Simulation summary

compound	space group	case	method	remark	substitutional energy [eV]
Cu3AsS4	P-43m	Cd dopant on an As site, sublattice concentration 1/4	r2SCAN+SOC	-	-0.93
Al3NP2	Imm2	Pb dopant on an Al site (next to 2 N), sublattice concentration 1/27	LDA	doubtful: it includes the strain energy of another functional's geometry	2.56
rubidium iron sulfide RbFeS2	Immm	Mn dopant on a Fe site, sublattice concentration 1/8	HSE06	doubtful: it includes the strain energy of another functional's geometry	0.35
SbSeI	P21/c	S substituting for I, 1 in 12	SevenNet-0+D3(BJ) (machine-learned potential)	-	0.88
AlB2-type VB2	P6/mmm	Ru dopant on a vanadium site, sublattice concentration 1/8	BEEF-vdW	doubtful: it includes the strain energy of another functional's geometry	2.88
silver mercury gallium sulfide AgHg2GaS4	I-42m	Cd dopant on an Ag site, sublattice concentration 1/4	r²SCAN	-	-0.20
MoN	P3m1	Sc substituting for Mo, 1 in 18	OFR2	doubtful: it includes the strain energy of another functional's geometry	-3.49
Pd13Cu3 intermetallic	Amm2	Pt dopant on a Pd site (site 3 of 7), sublattice concentration 1/26	HSE06	-	-0.06
Mn3Al10 intermetallic	P63/mmc	Ga dopant on an Al site (13-fold site), sublattice concentration 1/20	MACE-MPA-0 (machine-learned potential)	-	0.27
magnesium mercury selenide Mg3Hg2Se5	I-4m2	Sb dopant on a Se site (next to 4 Hg), sublattice concentration 1/25	LDA	-	1.34
ZrHfCN	P3m1	W dopant on a Hf site (next to 6 C), sublattice concentration 1/8	HSE06	-	1.60
SrTeO3	P21/c	P dopant on an O site (site 3 of 3), sublattice concentration 1/24	r²SCAN	-	5.16